Simulation summary

The reaction O-H* + HfCp2Cl2 → O-Hf(C5H5)Cl2* + CpH (HfCp2Cl2 = dichlorobis(cyclopentadienyl)hafnium) at a full inhibitor layer of acetylacetone (enol) (bound by Hacac + OH* → C5H7O2* + H2O; 3.3 per nm²), less one molecule per cell, on a-HfO2 (6.7 OH/nm²) (slab cell with a surface area of 1.19 nm²) was studied in optB88-vdW//r2SCAN+rVV10 (remark: not checked against measurements; from a constrained structure, not a true saddle; one patch of a glass that a learned potential made), where its E_TS relative to the separated reactants equals 1.62 eV, its activation energy E_a referenced to the adsorbed state equals 2.47 eV and its shift of the transition-state energy by the inhibitor, inhibited less uninhibited surface, each at its best site equals 2.36 eV.
gas-phase negative ion formation via e⁻ + Ta(SiH3)Cl4 → Ta(SiH3)Cl3⁻ + Cl was studied in PBE0-D3(BJ)//ωB97X-D3(BJ) (remark: not checked against measurements), where its E_th (thermochemical, 0 K) equals 1.85 eV.
An In atom (with a share of the trapped electrons; neighbours O at 2.06, 2.22, 2.28 and 2.31 Å; nearest metal Ga at 2.62 Å; 1.58 Å from the defect) at an O vacancy (charge 0; the missing O was bonded to 2 In and 2 Ga; nearest metals In at 1.6 Å, Ga at 2.0 Å, Ga at 2.4 Å, In at 2.6 Å and Zn at 2.9 Å) in am-InGaZnO4 was studied in r2SCAN meta-GGA (remark: not checked against measurements; a learned potential made the glass; with the core hole its sign may differ), where its In 1s XPS binding energy shift (initial-state approximation) referenced to the mean of all In sites in the defect-free film equals 0.32 eV and its change in the atom's initial-state In 1s binding energy on introducing the defect equals 0.28 eV.
The (101) surface of RhSi in Pnma (outer planes as cut: Rh2/Si/Si/Si at depths of 0.0/0.2/0.7/1.8 Å, axes: 5.6 × 3.1 × 6.4 Å) was studied in rev-vdW-DF2 (remark: not checked against measurements), where its workfunction equals 4.8 eV.
MoH/Mo(111) was studied in rev-vdW-DF2, where its Bader charge on the adsorbate (net) equals -0.36 e, its ΔWF on adsorption, 1.2 nm² per adsorbate equals 0.11 eV and its maximum harmonic vibrational wavenumber of the adsorbate equals 1280 cm-1.
Within rev-vdW-DF2 with HSE06 band edges, Y_Hf in 1T-hafnium disulfide in P-3m1 (atoms exchanged with reservoirs of the pure elements) (remark: not checked against measurements) is found to have an energy of defect formation with the Fermi level at the gap centre of -0.19 eV and a q minimizing the formation energy E_f(q) at E_F = E_g/2 above the VBM of -1 e.
Within transition-state theory on optB88-vdW//r2SCAN+rVV10, the reaction [C4H9S]* + TiCl4 → Cl* + [C4H9S]TiCl3 at a full inhibitor layer of butanethiol (bound by BuSH + OH* → C4H9S* + H2O; 2.7 per nm²) on a-TiO2 (4.1 OH/nm²) (supercell area 1.46 nm², p_gas = 10 Pa) (remark: not checked against measurements; in the adsorbed product the ligand only bridges to the surface; no saddle was found; one patch of a glass that a learned potential made; the products lie above the transition state; with estimated vibrations) is found to have a log10 of net reaction events per site per second at 150 °C, disregarding competing reactions of -3.6, a log10 of net reaction events per site per second at 250 °C, disregarding competing reactions of 0.6 and a log10 of net reaction events per site per second at 350 °C, disregarding competing reactions of 2.8.
Within r2SCAN+rVV10, the reaction O-TaCl4* + H2O → O-TaCl3(OH)* + HCl (co-reactant's ligand exchange; following O-H* + TaCl5 → O-TaCl4* + HCl; the grafted Ta is bonded to one O and one OH of the surface) on hydroxylated α-cristobalite SiO2(101) with 4.9 single silanols per nm² (lateral cell area of 1.63 nm²) (remark: not checked against measurements) is found to have a precursor-state adsorption energy before reaction (negative = bound) of -1.23 eV, an energy of reaction between isolated reactants and isolated products of 0.07 eV, a best-site reaction energy including product desorption, from separated reactants to separated products (best of the sites found) of -0.15 eV, an energy of reaction from isolated reactants to adsorbed products, before any product desorbs of -0.37 eV and a desorption energy of the gaseous product of 0.44 eV.
Within LAK on r2SCAN geometries, an O atom (bonded to 2 In and 2 Zn; 3.01 Å from the defect) at an O vacancy holding one H (charge -1; as H on metal; the missing O was bonded to 2 In, 1 Ga and 1 Zn; nearest metals Ga at 1.9 Å, Zn at 1.9 Å, In at 2.1 Å, In at 2.3 Å and In at 3.7 Å) in amorphous mixed oxide of indium, gallium and zinc in the atomic proportions 3:1:2 (remark: such values missed their lab check; a learned potential made the glass; metals trap two of the electrons, and in HSE06 such forms are almost never as stable as charge +1) is found to have a nuclear quadrupole coupling constant C_Q of ¹⁷O of 2.12 MHz.
Within r2SCAN+rVV10, one CO molecule on free-standing monolayer h-BN with a triangular nine-atom hole (six B and three N) whose 9 rim atoms each carry one H (in its well within the opening) is found to have a nearest C–B distance (C in the molecule, B in the sheet) of 3.52 Å, a O-C bond length in the molecule of 1.134 Å, a pore expansion (mean in-plane displacement of the nearest atoms away from the guest) of 0.00 Å, a maximum atomic displacement Δr_max within the membrane of 0.08 Å and a M_tot (spin) of 0.00 Bohr magnetons.
Within r2SCAN ΔSCF on r2SCAN+rVV10 geometries, (OH + H)/GaN(10-10) (one Ga-OH bond per top Ga, one N-H bond per top N) (remark: its lab check passed, but had no case like this; its calibration, in a metal, may not carry over) is found to have a Ga 2p3/2 core-level binding energy of an interior atom about 6 Å below the surface (relative to vacuum, calibrated against one experimental peak) of 1122.12 eV.
The reaction SiMe2(NMe2)2 → SiMe2(NMe2)* + NMe2* (SiMe2(NMe2)2 = bis(dimethylamino)dimethylsilane) on native-oxide model for ruthenium consisting of a disordered RuO2 layer on Ru(0001) with 3.8 OH per square nanometre (slab cell with a surface area of 1.57 nm²) was studied in optB88-vdW//r2SCAN+rVV10 (remark: r2SCAN+rVV10 missed its lab check on barriers; its electronic state is in doubt; one patch of a glass that a learned potential made), where its E_TS relative to the separated reactants equals -0.39 eV.
Within transition-state theory on rev-vdW-DF2//r2SCAN+rVV10, the reaction Hf(NMe2)4 → C8H23HfN4* + H* (by C-H scission; Hf(NMe2)4 = tetrakis(dimethylamido)hafnium) at a full inhibitor layer of acetylacetone (enol) (bound by Hacac → C5H7O2* + H*; 2.6 per nm²) on bare TiSi2(001) in the C54 phase (supercell area 1.57 nm², p_gas = 10 Pa) (remark: not checked against measurements; other bonds change too; the slab has a lower form; with estimated vibrations) is found to have a common logarithm of the rate coefficient for the reverse process (per second) at 250 °C of -2.3.
a 5-atom Mo cluster on Rh(111) (lowest form found, unreacted with the surface) was studied in r2SCAN+rVV10 (remark: this method missed its lab check; the slab's magnetism may be an artefact), where its E_b/n relative to isolated adatoms (positive = attractive) equals 0.43 eV, its ΔE per atom relative to bulk metal equals 1.04 eV, its cluster binding energy per atom with respect to atoms in vacuum (> 0 if bound) equals 4.95 eV and its splitting energy into 3-atom + 2-atom adsorbed clusters equals 1.10 eV.
Within HSE06-D3(BJ)//r2SCAN+rVV10 with a CCSD(T) cluster correction, the etch step (*N)2(*NH)Si(OH) + HCOOH(g) → (*N)(*NH)Si(OCHO)(OH) + *NH (HCOOH breaking the Si-N back bond (to *N)) on NH2/NH-terminated β-Si3N4(0001) (6.0 NH2/nm², 6.0 NH/nm²) (1.50 nm² slab model) (remark: r2SCAN+rVV10 missed its lab check on barriers; a higher saddle may lie on the way) is found to have a forward barrier from the adsorbed state of 1.99 eV, a TS energy relative to isolated reactants of 1.31 eV, a reverse activation energy from an intermediate of 0.19 eV and a ΔE‡_overall (maximum of E_j − E_i with state j after state i) of 1.99 eV.
the dissociation of SnFCl2⁻ into SnFCl⁻ and Cl in the gas phase was studied in ωB97M-V//ωB97X-D3(BJ) (remark: not checked against measurements), where its 0 K dissociation energy equals 4.48 eV.
a shorted capacitor of wurtzite AlN (0001) between W(110) electrodes (8 cation planes thick, bcc W strained to fit the film, abrupt single-domain model, polarized from bottom to top, with one N moved from the film's outermost layer into the electrode at the bottom interface, one per 42 Å², neutral cell) was studied in r2SCAN+rVV10 (remark: not checked against measurements), where its relaxed vacancy–W nearest-neighbor distance equals 1.95 Å, its relaxed vacancy–N nearest-neighbor distance equals 2.88 Å, its relaxed vacancy–Al nearest-neighbor distance equals 1.65 Å and its distance from the moved N to the nearest W (after relaxation) equals 1.93 Å.
initially bare Si0.5Ge0.5(100), with buckled dimers (p(2×2)), after adsorbing 1.6 F per nm² (A = 1.23 nm² per surface cell) was studied in RPBE//r2SCAN+rVV10 (remark: one random arrangement of the alloy; r2SCAN+rVV10 missed its lab check on level shifts), where its ΔE_vac vs. the unmodified surface (referenced to the potential deep in the slab) equals 0.34 eV.
[BiF(OH)(H2O)3]+ in aqueous media (distorted square pyramid, spin multiplicity 1) was studied in ωB97M-V/SMD//B3LYP-D4 with no outer waters, where its HOMO energy equals -10.994 eV, its E(LUMO) (may correspond to a diffuse state) equals 0.615 eV, its ΔG_solv (implicit solvent) equals -381.8 kJ/mol and its magnitude of the dipole moment with the center of mass as origin equals 10.26 D.
antiparallel bilayer PtSe2 with AbC AcB stacking (planes listed from the bottom, A/B/C for anions, doped via symmetric top and back gates, Fermi-Dirac smearing of 300 K, atomic coordinates frozen) was studied in rev-vdW-DF2 with spin-orbit coupling (remark: not checked against measurements), where its fractional carrier population of layer 1 from the bottom at a p-type doping of 3×10¹³ cm⁻² equals 0.53, its fractional carrier population of layer 2 from the bottom at a p-type doping of 3×10¹³ cm⁻² equals 0.47, its fractional carrier population of layer 1 from the bottom at a p-type doping of 1×10¹³ cm⁻² equals 0.54, its fractional carrier population of layer 2 from the bottom at a p-type doping of 1×10¹³ cm⁻² equals 0.46, its fractional carrier population of layer 1 from the bottom at a p-type doping of 0.3×10¹³ cm⁻² equals 0.54 and its fractional carrier population of layer 2 from the bottom at a p-type doping of 0.3×10¹³ cm⁻² equals 0.46.
Within PBE0-D3(BJ)//ωB97X-D3(BJ), the gas-phase dissociation SiMe4 → SiMe3 + CH3 (remark: not checked against measurements) is found to have a ΔE_diss(0 K) of 3.79 eV.
Within r2SCAN+rVV10//rev-vdW-DF2, CpH adsorbed on Al-terminated RuAl(100) (remark: the same calculation in rev-vdW-DF2 missed its lab check on binding energies) is found to have an adsorption free energy in the harmonic approximation at 200 °C and 10 Pa of -0.08 eV, an adsorption free energy in the harmonic approximation at 300 °C and 10 Pa of 0.20 eV and an adsorption free energy in the harmonic approximation at 400 °C and 10 Pa of 0.48 eV.
atomic Cl adsorbed on bare α-MoO3(010) (coverage 0.77 per nm²) was studied in r2SCAN+rVV10, where its Bader charge on the adsorbate (net, positive for electron loss) equals -0.02 e, its change in vacuum level on adsorption equals 0.05 eV and its absolute net spin population of the adsorbate from Hirshfeld analysis equals 0.90 Bohr magnetons.
Within rev-vdW-DF2 on r2SCAN+rVV10 geometries, lone Y atom on a substrate-free pristine hexagonal bilayer SiO2 membrane (remark: the same calculation in r2SCAN+rVV10 missed its lab check; the path didn't fully converge) is found to have a transition-state energy relative to the isolated atom, for passage through the sheet of 0.66 eV.